- free-standing ZrO2 slab (parent phase: polar orthorhombic Pca21, orientation: (110), cation layers: 5), polar c axis, bare surfaces: r2SCAN+rVV10 (remark: not checked against measurements) mean cation–O bond length for 2-coordinate O on the lower-vacuum-level side 2.02 Å, mean Bader (AIM) charge per O atom bonded to 2 cations at the face whose vacuum level lies lower -1.26 e, mean cation–O bond length for 3-coordinate O on the lower-vacuum-level side 2.12 Å, mean Bader (AIM) charge per O atom bonded to 3 cations at the face whose vacuum level lies lower -1.32 e
- free-standing HfO2 slab (parent phase: polar orthorhombic Pca21, orientation: (001), cation layers: 6), polar direction c, strained +3% along both in-plane directions, compensating ions added per 28 Å² cell: 1 OH⁻ on the positive side, 1 H⁺ on the negative side: r2SCAN+rVV10 (remark: not checked against measurements) average bond length d_avg of O coordinated to 2 metal atoms at the surface with negative polarization charge 2.01 Å, avg. O Bader charge (bound to 2 cations, negative polar face) -1.24 e, average bond length d_avg of O coordinated to 3 metal atoms at the surface with negative polarization charge 2.19 Å, avg. O Bader charge (bound to 3 cations, negative polar face) -1.35 e, average bond length d_avg of O coordinated to 4 metal atoms at the surface with negative polarization charge 2.19 Å, avg. O Bader charge (bound to 4 cations, negative polar face) -1.32 e
- unsupported (210) nanosheet comprising 3 cationic layers of antipolar Pbca-Hf0.5Zr0.5O2, indices defined for lattice constants 10.0, 5.2, 5.1 Å, hafnium and zirconium occupying alternate planes, nothing adsorbed: r2SCAN+rVV10 (remark: not checked against measurements; it may have no barrier to the lower form; only metastable) average bond length of 2-fold coordinated surface O 2.02 Å, average Bader charge of 2-fold coordinated surface O -1.26 e, average bond length of 3-fold coordinated surface O 2.14 Å, average Bader charge of 3-fold coordinated surface O -1.32 e
- free-standing TiO2(100) thin film (rutile, P42/mnm, 2 cation layers), bare surfaces: r2SCAN+rVV10 (remark: not checked against measurements; the film left that phase as it relaxed, and what it became depends on the search) average bond length of 2-fold coordinated surface O 1.82 Å, average Bader charge of 2-fold coordinated surface O -1.04 e, average bond length of 3-fold coordinated surface O 2.02 Å, average Bader charge of 3-fold coordinated surface O -1.22 e